Simulation summary

tetragonal AuMg4Pd5 (#123) by r2SCAN → Vzz(Au) 1.66 ×10²¹ V/m², asymmetry parameter of the electric field gradient at Au 0.00, magnitude of CQ(Au) 22.0 MHz, max. NQR freq. (Au) 11.0 MHz
tetragonal NpPt5Si (#123) by r2SCAN → Vzz(Si) 0.72 ×10²¹ V/m²
PtSi2 (Pnnm) by r2SCAN → Vzz(Pt) 24.3 ×10²¹ V/m², asymmetry parameter of the electric field gradient at Pt 0.36
rhombohedral Ce2CuIr3 (#166) by r2SCAN → Vzz(Ir) 28.4 ×10²¹ V/m², asymmetry parameter of the electric field gradient at Ir 0.75, magnitude of CQ(Ir) 560 MHz, max. NQR freq. (Ir) 306 MHz
hexagonal Al3PtY10 (#194) by r2SCAN → Vzz(Pt) 50.6 ×10²¹ V/m², asymmetry parameter of the electric field gradient at Pt 0.00
Ca2IrGa3 (R-3m) by r2SCAN → Vzz(Ir) 3.14 ×10²¹ V/m², asymmetry parameter of the electric field gradient at Ir 0.00
tetragonal IrPt2V3 (#123) by r2SCAN → Vzz(Ir) 7.16 ×10²¹ V/m², asymmetry parameter of the electric field gradient at Ir 0.00, magnitude of CQ(Ir) 141 MHz, max. NQR freq. (Ir) 70.6 MHz
monoclinic Hf2IrZn (#11) by r2SCAN → Vzz(Ir) 32.3 ×10²¹ V/m², asymmetry parameter of the electric field gradient at Ir 0.29, magnitude of CQ(Ir) 637 MHz, max. NQR freq. (Ir) 323 MHz
tetragonal FeHfPt2 (#123) by r2SCAN → Vzz(Hf) -4.73 ×10²¹ V/m², magnitude of CQ(Hf) 385 MHz, max. NQR freq. (Hf) 82.6 MHz
Sc4IrGa3 (P4/mmm) by r2SCAN → Vzz(Ir) -6.41 ×10²¹ V/m², asymmetry parameter of the electric field gradient at Ir 0.00, magnitude of CQ(Ir) 126 MHz, max. NQR freq. (Ir) 63.2 MHz
monoclinic GeIrLa4 (#11) by r2SCAN → Vzz(Ir) -24.7 ×10²¹ V/m², asymmetry parameter of the electric field gradient at Ir 0.83, magnitude of CQ(Ir) 487 MHz, max. NQR freq. (Ir) 270 MHz
triclinic Cr4KSe8V (#2) by r2SCAN → Vzz(K) 1.54 ×10²¹ V/m², asymmetry parameter of the electric field gradient at K 0.82, magnitude of CQ(K) 2.24 MHz, max. NQR freq. (K) 1.24 MHz, Vzz(V) -6.56 ×10²¹ V/m², asymmetry parameter of the electric field gradient at V 0.33
rhombohedral Au2Mg4Ni (#166) by r2SCAN → Vzz(Au) -2.69 ×10²¹ V/m², asymmetry parameter of the electric field gradient at Au 0.00
tetragonal Au3Ge4IrLa2 (#99) by r2SCAN → Vzz(Ir) 1.23 ×10²¹ V/m², asymmetry parameter of the electric field gradient at Ir 0.00, magnitude of CQ(Ir) 24.4 MHz, max. NQR freq. (Ir) 12.2 MHz
Na4Au2BiAs (Amm2) by r2SCAN → Vzz(Au) -39.5 ×10²¹ V/m², asymmetry parameter of the electric field gradient at Au 0.59, magnitude of CQ(Au) 522 MHz, max. NQR freq. (Au) 276 MHz
hexagonal AlAuTi (#194) by r2SCAN → Vzz(Au) 15.6 ×10²¹ V/m², asymmetry parameter of the electric field gradient at Au 0.01
YbPtIn2 (Cmcm) by r2SCAN → Vzz(Pt) 8.16 ×10²¹ V/m², asymmetry parameter of the electric field gradient at Pt 0.93
NiPtAl (I4mm) by r2SCAN → Vzz(Pt) 2.86 ×10²¹ V/m², asymmetry parameter of the electric field gradient at Pt 0.00
trigonal F6HgRhTl (#149) by r2SCAN → Vzz(Hg) 16.3 ×10²¹ V/m², asymmetry parameter of the electric field gradient at Hg 0.00, magnitude of CQ(Hg) 152 MHz, max. NQR freq. (Hg) 76.1 MHz
orthorhombic AuOTeY (#67) by r2SCAN → Vzz(Au) -22.7 ×10²¹ V/m², asymmetry parameter of the electric field gradient at Au 0.56, magnitude of CQ(Au) 300 MHz, max. NQR freq. (Au) 158 MHz
hexagonal AuMn4N2Ni (#187) by r2SCAN → Vzz(Au) 5.29 ×10²¹ V/m², asymmetry parameter of the electric field gradient at Au 0.79
tetragonal Mg5Pt4Y9 (#123) by r2SCAN → Vzz(Pt) -21.1 ×10²¹ V/m², asymmetry parameter of the electric field gradient at Pt 0.05
hexagonal GdHg3 (#194) by r2SCAN → Vzz(Hg) -12.9 ×10²¹ V/m², asymmetry parameter of the electric field gradient at Hg 0.97
tetragonal InIr2Zn (#123) by r2SCAN → Vzz(Ir) 0.43 ×10²¹ V/m², asymmetry parameter of the electric field gradient at Ir 0.00, magnitude of CQ(Ir) 8.53 MHz, max. NQR freq. (Ir) 4.27 MHz
Ti2Mn2RuIrSi2 (P-4m2) by r2SCAN → Vzz(Ir) -0.28 ×10²¹ V/m²
tetragonal CrIr2W (#139) by r2SCAN → Vzz(Ir) 0.81 ×10²¹ V/m², asymmetry parameter of the electric field gradient at Ir 0.00, magnitude of CQ(Ir) 15.9 MHz, max. NQR freq. (Ir) 7.94 MHz
monoclinic AsClF6Hg (#5) by r2SCAN → Vzz(Hg) -30.9 ×10²¹ V/m², asymmetry parameter of the electric field gradient at Hg 0.29, magnitude of CQ(Hg) 289 MHz, max. NQR freq. (Hg) 147 MHz
trigonal AlIrO6Sr (#149) by r2SCAN → Vzz(Ir) 10.1 ×10²¹ V/m², asymmetry parameter of the electric field gradient at Ir 0.80, magnitude of CQ(Ir) 200 MHz, max. NQR freq. (Ir) 110 MHz
orthorhombic Pt2SnY (#63) by r2SCAN → Vzz(Pt) -23.1 ×10²¹ V/m², asymmetry parameter of the electric field gradient at Pt 0.86
Pt2AgZn2 (P4/mbm) by r2SCAN → Vzz(Pt) -14.6 ×10²¹ V/m², asymmetry parameter of the electric field gradient at Pt 0.93
orthorhombic NiPtV (#59) by r2SCAN → Vzz(Pt) 17.4 ×10²¹ V/m², asymmetry parameter of the electric field gradient at Pt 0.29
Zr3NiIr2In2Al (Amm2) by r2SCAN → Vzz(Ir) 41.2 ×10²¹ V/m², asymmetry parameter of the electric field gradient at Ir 0.34